{"formula": "ZnS", "sg": "P63mc", "case": "at 600 K", "xc": "r²SCAN", "median free path ℓ of the phonons that carry heat [nm]": 120, "median heat-carrier speed [km s⁻¹]": 2.5, "median heat-carrier lifetime [ps]": 35}